monoclinic HfO₂ in P2₁/c, Sn(Hf)-Ta(Hf) complex, charge 0, spin 1/2, about C1 symmetry, nucleus: O with 1 Ta at 2.10 Å, 2 Hf at 2.14 to 2.23 Å and 1 Sn at 2.41 Å, 2.41 Å from the atom with the most spin by r2SCAN on HSE06 geometries (remark: this charge is never the stable one; the sign means little, as η is near 1) → quadrupole coupling eQVzz/h of ¹⁷O 1.00 MHz